Compound; System; Method; Remark; Quadrupole coupling C_Q of ¹¹⁵In [MHz]
amorphous In-Ga-Zn oxide (In:Ga:Zn = 1:3:2); "In atom (bonded to 5 O; 2.54 Å from the defect) at interstitial H (charge +1; as a hydroxyl; nearest metals Ga at 2.4 Å, In at 2.5 Å, In at 2.5 Å, Zn at 2.7 Å and Ga at 2.9 Å)"; HSE06 on r2SCAN geometries; "such values missed their lab check, which had only other elements; a learned potential made the glass"; -262